Calculated properties

- gaseous IrO(OH), name: hydroxooxoiridium: binary-encounter-Bethe (BEB) theory on G0W0 levels//ωB97X-D3(BJ) (remark: not checked against measurements) k_iz (Maxwellian, T_e = 2 eV) 3e-16 m³/s, k_iz (Maxwellian, T_e = 3 eV) 2.3e-15 m³/s, k_iz (Maxwellian, T_e = 5 eV) 1.4e-14 m³/s, k_iz (Maxwellian, T_e = 10 eV) 6.7e-14 m³/s
- gaseous Rh(CO)(CNMe), name: carbonyl(methyl isocyanide)rhodium: binary-encounter-Bethe (BEB) theory on G0W0 levels//ωB97X-D3(BJ) (remark: not checked against measurements) k_iz (Maxwellian, T_e = 2 eV) 1.5e-15 m³/s, k_iz (Maxwellian, T_e = 3 eV) 7.6e-15 m³/s, k_iz (Maxwellian, T_e = 5 eV) 3.4e-14 m³/s, k_iz (Maxwellian, T_e = 10 eV) 1.4e-13 m³/s
- gaseous TaO(OMe)2, name: dimethoxooxotantalum: binary-encounter-Bethe (BEB) theory on G0W0 levels//ωB97X-D3(BJ) (remark: not checked against measurements) k_iz (Maxwellian, T_e = 2 eV) 5.2e-16 m³/s, k_iz (Maxwellian, T_e = 3 eV) 3.6e-15 m³/s, k_iz (Maxwellian, T_e = 5 eV) 2.2e-14 m³/s, k_iz (Maxwellian, T_e = 10 eV) 1.1e-13 m³/s
- gaseous SnCl3(NEt2), name: trichloro(diethylamido)tin: binary-encounter-Bethe (BEB) theory on G0W0 levels//ωB97X-D3(BJ) (remark: not checked against measurements) k_iz (Maxwellian, T_e = 2 eV) 5.2e-16 m³/s, k_iz (Maxwellian, T_e = 3 eV) 4.8e-15 m³/s, k_iz (Maxwellian, T_e = 5 eV) 3.4e-14 m³/s, k_iz (Maxwellian, T_e = 10 eV) 1.9e-13 m³/s
- gaseous Pt(C2Me2)(CO)2, name: (2-butyne)dicarbonylplatinum: binary-encounter-Bethe (BEB) theory on Hartree-Fock orbitals with an ωB97M-V threshold (remark: not checked against measurements) k_iz (Maxwellian, T_e = 2 eV) 6.1e-16 m³/s, k_iz (Maxwellian, T_e = 3 eV) 4.3e-15 m³/s, k_iz (Maxwellian, T_e = 5 eV) 2.6e-14 m³/s, k_iz (Maxwellian, T_e = 10 eV) 1.3e-13 m³/s
- gaseous CoH, name: cobalt monohydride: binary-encounter-Bethe (BEB) theory on G0W0 levels//ωB97X-D3(BJ) (remark: not checked against measurements) k_iz (Maxwellian, T_e = 2 eV) 3.4e-16 m³/s, k_iz (Maxwellian, T_e = 3 eV) 2e-15 m³/s, k_iz (Maxwellian, T_e = 5 eV) 9.6e-15 m³/s, k_iz (Maxwellian, T_e = 10 eV) 3.9e-14 m³/s